Task: estimate the Boltzmann equation in PET-MAD, on a structure that the potential relaxed and DFT didn't result for Na2PbCdO4 (P2/c) (temperature: 300).
Answer: Tr(κL)/3 at room temperature (BTE, ML interatomic potential) 3.68 W m-1 K-1, largest principal value of the lattice thermal conductivity tensor at room temperature (machine learning interatomic potential, phonon BTE) 4.78 W m-1 K-1, smallest principal value of the MLIP-based BTE lattice thermal conductivity tensor at room temperature 2.61 W m-1 K-1, anisotropy factor κ_lat(max)/κ_lat(min) at room temperature from the BTE with MLIP force constants 1.83, direction-averaged LTC in the isotopically pure limit at room temperature (MLP-based phonon BTE) 3.70 W m-1 K-1 and MLIP-BTE average phonon linewidth normalized by frequency at room temperature 3.7 %

Task: estimate the Boltzmann equation in PET-MAD (on a structure that the potential relaxed and DFT didn't) result for BiRhO3 (Cmcm) (temperature: 300).
Answer: Tr(κL)/3 at room temperature (BTE, ML interatomic potential) 15.70 W m-1 K-1, largest principal value of the lattice thermal conductivity tensor at room temperature (machine learning interatomic potential, phonon BTE) 27.40 W m-1 K-1, smallest principal value of the MLIP-based BTE lattice thermal conductivity tensor at room temperature 6.50 W m-1 K-1, anisotropy factor κ_lat(max)/κ_lat(min) at room temperature from the BTE with MLIP force constants 4.24, direction-averaged LTC in the isotopically pure limit at room temperature (MLP-based phonon BTE) 15.70 W m-1 K-1 and MLIP-BTE average phonon linewidth normalized by frequency at room temperature 1.2 %

Task: estimate the Boltzmann equation in PET-OMat (on a structure that the potential relaxed and DFT didn't) result for CoAuO2 (P63/mmc) (temperature: 300).
Answer: Tr(κL)/3 at room temperature (BTE, ML interatomic potential) 58.40 W m-1 K-1, largest principal value of the lattice thermal conductivity tensor at room temperature (machine learning interatomic potential, phonon BTE) 63.80 W m-1 K-1, smallest principal value of the MLIP-based BTE lattice thermal conductivity tensor at room temperature 47.5 W m-1 K-1, anisotropy factor κ_lat(max)/κ_lat(min) at room temperature from the BTE with MLIP force constants 1.34, direction-averaged LTC in the isotopically pure limit at room temperature (MLP-based phonon BTE) 58.40 W m-1 K-1 and MLIP-BTE average phonon linewidth normalized by frequency at room temperature 0.5 %

Q: What does Boltzmann equation in PET-MAD, on a structure that the potential relaxed and DFT didn't give for MgCrO4 (Cmcm) (temperature: 300)?
A: The Tr(κL)/3 at room temperature (BTE, ML interatomic potential) is 8.20 W m-1 K-1, the largest principal value of the lattice thermal conductivity tensor at room temperature (machine learning interatomic potential, phonon BTE) is 11.46 W m-1 K-1, the smallest principal value of the MLIP-based BTE lattice thermal conductivity tensor at room temperature is 6.05 W m-1 K-1, the anisotropy factor κ_lat(max)/κ_lat(min) at room temperature from the BTE with MLIP force constants is 1.89, the direction-averaged LTC in the isotopically pure limit at room temperature (MLP-based phonon BTE) is 8.28 W m-1 K-1 and the MLIP-BTE average phonon linewidth normalized by frequency at room temperature is 1.7 %.

Task: estimate the Boltzmann equation in PET-MAD (on a structure that the potential relaxed and DFT didn't) result for CuAlSi2As4 (I-4) (temperature: 300).
Answer: Tr(κL)/3 at room temperature (BTE, ML interatomic potential) 23.10 W m-1 K-1, largest principal value of the lattice thermal conductivity tensor at room temperature (machine learning interatomic potential, phonon BTE) 23.80 W m-1 K-1, smallest principal value of the MLIP-based BTE lattice thermal conductivity tensor at room temperature 21.6 W m-1 K-1, anisotropy factor κ_lat(max)/κ_lat(min) at room temperature from the BTE with MLIP force constants 1.10, direction-averaged LTC in the isotopically pure limit at room temperature (MLP-based phonon BTE) 23.40 W m-1 K-1 and MLIP-BTE average phonon linewidth normalized by frequency at room temperature 0.6 %

Q: What does Boltzmann equation in PET-MAD, on a structure that the potential relaxed and DFT didn't give for La2TeF4 (R-3m) (temperature: 300)?
A: The Tr(κL)/3 at room temperature (BTE, ML interatomic potential) is 2.79 W m-1 K-1, the largest principal value of the lattice thermal conductivity tensor at room temperature (machine learning interatomic potential, phonon BTE) is 2.99 W m-1 K-1, the smallest principal value of the MLIP-based BTE lattice thermal conductivity tensor at room temperature is 2.40 W m-1 K-1, the anisotropy factor κ_lat(max)/κ_lat(min) at room temperature from the BTE with MLIP force constants is 1.25, the direction-averaged LTC in the isotopically pure limit at room temperature (MLP-based phonon BTE) is 2.81 W m-1 K-1 and the MLIP-BTE average phonon linewidth normalized by frequency at room temperature is 3.5 %.

Q: What does Boltzmann equation in PET-MAD, on a structure that the potential relaxed and DFT didn't give for OsSb2 (Pnnm) (temperature: 300)?
A: The Tr(κL)/3 at room temperature (BTE, ML interatomic potential) is 20.68 W m-1 K-1, the largest principal value of the lattice thermal conductivity tensor at room temperature (machine learning interatomic potential, phonon BTE) is 23.25 W m-1 K-1, the smallest principal value of the MLIP-based BTE lattice thermal conductivity tensor at room temperature is 18.35 W m-1 K-1, the anisotropy factor κ_lat(max)/κ_lat(min) at room temperature from the BTE with MLIP force constants is 1.27, the direction-averaged LTC in the isotopically pure limit at room temperature (MLP-based phonon BTE) is 21.23 W m-1 K-1 and the MLIP-BTE average phonon linewidth normalized by frequency at room temperature is 0.3 %.

Q: What does Boltzmann equation in PET-MAD, on a structure that the potential relaxed and DFT didn't give for AcSbO4 (C2/c) (temperature: 300)?
A: The Tr(κL)/3 at room temperature (BTE, ML interatomic potential) is 5.90 W m-1 K-1, the largest principal value of the lattice thermal conductivity tensor at room temperature (machine learning interatomic potential, phonon BTE) is 7.28 W m-1 K-1, the smallest principal value of the MLIP-based BTE lattice thermal conductivity tensor at room temperature is 4.63 W m-1 K-1, the anisotropy factor κ_lat(max)/κ_lat(min) at room temperature from the BTE with MLIP force constants is 1.57, the direction-averaged LTC in the isotopically pure limit at room temperature (MLP-based phonon BTE) is 5.90 W m-1 K-1 and the MLIP-BTE average phonon linewidth normalized by frequency at room temperature is 1.9 %.

Q: What does Boltzmann equation in PET-MAD (on a structure that the potential relaxed and DFT didn't) give for Na2S (Pnma) (temperature: 300)?
A: The Tr(κL)/3 at room temperature (BTE, ML interatomic potential) is 1.40 W m-1 K-1, the largest principal value of the lattice thermal conductivity tensor at room temperature (machine learning interatomic potential, phonon BTE) is 1.50 W m-1 K-1, the smallest principal value of the MLIP-based BTE lattice thermal conductivity tensor at room temperature is 1.30 W m-1 K-1, the anisotropy factor κ_lat(max)/κ_lat(min) at room temperature from the BTE with MLIP force constants is 1.15, the direction-averaged LTC in the isotopically pure limit at room temperature (MLP-based phonon BTE) is 1.40 W m-1 K-1 and the MLIP-BTE average phonon linewidth normalized by frequency at room temperature is 6.1 %.

Task: estimate the Boltzmann equation in PET-MAD, on a structure that the potential relaxed and DFT didn't result for K4CdP2 (R-3m) (temperature: 300).
Answer: Tr(κL)/3 at room temperature (BTE, ML interatomic potential) 1.19 W m-1 K-1, largest principal value of the lattice thermal conductivity tensor at room temperature (machine learning interatomic potential, phonon BTE) 1.21 W m-1 K-1, smallest principal value of the MLIP-based BTE lattice thermal conductivity tensor at room temperature 1.17 W m-1 K-1, anisotropy factor κ_lat(max)/κ_lat(min) at room temperature from the BTE with MLIP force constants 1.03, direction-averaged LTC in the isotopically pure limit at room temperature (MLP-based phonon BTE) 1.20 W m-1 K-1 and MLIP-BTE average phonon linewidth normalized by frequency at room temperature 4.7 %

Q: What does Boltzmann equation in PET-MAD, on a structure that the potential relaxed and DFT didn't give for La2CuSBr5 (Cm) (temperature: 300)?
A: The Tr(κL)/3 at room temperature (BTE, ML interatomic potential) is 1.31 W m-1 K-1, the largest principal value of the lattice thermal conductivity tensor at room temperature (machine learning interatomic potential, phonon BTE) is 1.92 W m-1 K-1, the smallest principal value of the MLIP-based BTE lattice thermal conductivity tensor at room temperature is 0.60 W m-1 K-1, the anisotropy factor κ_lat(max)/κ_lat(min) at room temperature from the BTE with MLIP force constants is 3.18, the direction-averaged LTC in the isotopically pure limit at room temperature (MLP-based phonon BTE) is 1.31 W m-1 K-1 and the MLIP-BTE average phonon linewidth normalized by frequency at room temperature is 3.1 %.

Q: What does Boltzmann equation in PET-OMat, on a structure that the potential relaxed and DFT didn't give for BaThO3 (R-3) (temperature: 300)?
A: The Tr(κL)/3 at room temperature (BTE, ML interatomic potential) is 3.79 W m-1 K-1, the largest principal value of the lattice thermal conductivity tensor at room temperature (machine learning interatomic potential, phonon BTE) is 4.44 W m-1 K-1, the smallest principal value of the MLIP-based BTE lattice thermal conductivity tensor at room temperature is 2.50 W m-1 K-1, the anisotropy factor κ_lat(max)/κ_lat(min) at room temperature from the BTE with MLIP force constants is 1.78, the direction-averaged LTC in the isotopically pure limit at room temperature (MLP-based phonon BTE) is 3.80 W m-1 K-1 and the MLIP-BTE average phonon linewidth normalized by frequency at room temperature is 2.9 %.